DFT results

The (001) facet of NaLuO$_{2}$ (space group I4$_{1}$/amd, No. 141) (10.1 Å thick layer) was studied in WC (remark: doubtful: it includes the strain energy of another functional's geometry), where its surface energy γ equals 0.96 J/m².
Within DFT-PBE, the (101) facet of B2 NiAl (12.2 Å thick layer) (remark: doubtful: it includes the strain energy of another functional's geometry) is found to have a surface energy γ of 1.53 J/m².
Within DFT (r2SCAN), the (001) facet of rock-salt ScN (4.5 Å thick layer) (remark: doubtful: it includes the strain energy of another functional's geometry) is found to have a surface energy γ of 1.36 J/m².
Within MACE-MPA-0 (machine-learned potential), the (100) facet of ordered PdGe$_{0.5}$Si$_{0.5}$ (space group Pmn2$_{1}$, No. 31) (3.4 Å thick layer) is found to have a surface energy γ of 0.93 J/m².
Within PET-MAD-S 1.6 (machine-learned potential), the (010) facet of HfZrTiN$_{3}$ (space group Imm2, No. 44) (4.4 Å thick layer) is found to have a surface energy γ of 1.50 J/m².
The (001) facet of cubic SrSi$_{2}$ (6.5 Å thick layer) was studied in revPBE (remark: doubtful: it includes the strain energy of another functional's geometry), where its surface energy γ equals 0.78 J/m².
Within non-SCC DFTB+LJ (tight binding), the (11-20) facet of w-BN (space group P6$_{3}$mc, No. 186) (10.2 Å thick layer) is found to have a surface energy γ of 1.48 J/m².
Within PET-OMat-S (machine-learned potential), the (001) facet of ordered Zr$_{0.5}$Ti$_{0.5}$O$_{2}$ (space group P2/c, No. 13) (5.1 Å thick layer) is found to have a surface energy γ of 0.96 J/m².
Within DFT-PBE, the (110) surface of RbKCl2 (space group P4/mmm) (9.8 Å film) is found to have a surface energy γ of 0.11 J/m².
The (110) facet of CdTe (9.3 Å thick layer) was studied in DFT-PBE, where its surface energy γ equals 0.20 J/m².
The (001) surface of β-SbO2 (space group C2/c) (6.5 Å film) was studied in MACE-MPA-0 (machine-learned potential), where its surface energy γ equals 0.83 J/m².
The (11-20) surface of SbTiO3 (space group R3m) (8.5 Å film) was studied in DFT (LDA) (remark: doubtful: it includes the strain energy of another functional's geometry), where its surface energy γ equals 0.49 J/m².